Simulation summary

Mg₂Pd₃Ga (space group No. 164) / PET-OMat-S (machine-learned potential) / volume per atom 15.6 Å3/atom
CsK₄CuO₂Se (space group No. 123) / r2SCAN / volume per atom 29.1 Å3/atom
Mg₂CdZnO₄ (space group No. 115) / r2SCAN / volume per atom 12.8 Å3/atom
SiGe (space group No. 164) / SCAN / volume per atom 21.3 Å3/atom
Y3ScCu4 (space group P4/mmm) / PBEsol / volume per atom 19.2 Å3/atom
Al2Te3 (space group I41md) / PBEsol / volume per atom 34.6 Å3/atom
Ti₂MoCu (space group No. 123) / SCAN / volume per atom 15.0 Å3/atom
CaCdPH (space group No. 186) / PBEsol+D3(BJ)-ATM / volume per atom 17.6 Å3/atom
CaSbN (space group No. 11) / PBE0 / volume per atom 20.7 Å3/atom
C₂Br₄S₂ (space group No. 14) / r2SCAN+D3(BJ) / volume per atom 25.3 Å3/atom
Cd₃Mg₂SSe₄ (space group No. 160) / PBEsol / volume per atom 26.6 Å3/atom
CuSi (space group No. 221) / LDA / volume per atom 12.7 Å3/atom